formula & symmetry & functional & result \\
\hline
cubic Co₂Bi₂O₇ & #227 & r2SCAN+U & interband ε2 (3 eV) 5.0; interband ε2 (5 eV) 6.3 \\
tetragonal Ga₄Ir₃MgSr₂ & #115 & DFT (r2SCAN) & interband ε2 (3 eV) 9.5; interband ε2 (5 eV) 4.7 \\
rhombohedral Zn₂AgNi & #166 & DFT (r2SCAN) & interband ε2 (0.5 eV) 44; interband ε2 (0.75 eV) 39; interband ε2 (1 eV) 29; interband ε2 (1.25 eV) 19; interband ε2 (1.5 eV) 14; interband ε2 (2 eV) 12 \\
tetragonal ZnCu₃Pt₄ & #139 & DFT (r2SCAN) & interband ε2 (0.5 eV) 113; interband ε2 (0.75 eV) 50; interband ε2 (1 eV) 30; interband ε2 (1.25 eV) 26; interband ε2 (1.5 eV) 22; interband ε2 (2 eV) 14 \\